{"compound": "Cu2Te3I2", "space_group": "R-3m", "method": "a learned potential, on a structure that the potential relaxed and DFT didn't", "MLIP-relaxed volume (no DFT relaxation) [A^3/atom]": 30.30, "E_f (MLIP energy and geometry, not DFT-relaxed) [eV atom⁻¹]": -0.112, "machine-learned force field energy above the hull of competing phases (MLFF-optimised geometry, not optimised by DFT) [meV/atom]": 85}
{"compound": "orthorhombic BaLa2O4", "space_group": "Pnma, no. 62", "method": "r2SCAN meta-GGA", "modulus of rigidity [GPa]": 42, "E-modulus [GPa]": 109}